When Co(CO)3(NO) adsorbed on a full inhibitor layer of aniline (bound by aniline → C6H6N* + ½ H2; 4.5 per nm²) on TiN (100), bare (lateral cell area: 1.78 nm²) is calculated with r2SCAN+rVV10 (remark: not checked against measurements), the energy of molecular adsorption, with negative values meaning bound is -0.31 eV.

We ran rev-vdW-DF2//r2SCAN+rVV10 on tricarbonyl(trimethylenemethane)ruthenium adsorbed on a full inhibitor layer of butyl(dimethylamino)dimethylsilane (bound by SiMe2(nBu)(NMe2) → SiC8H20N* + ½ H2; 1.3 per nm²), less one molecule per cell, on clean copper (111) surface (lateral cell area: 1.48 nm²) (remark: not checked against measurements) and found that its energy of molecular adsorption, with negative values meaning bound is -0.58 eV.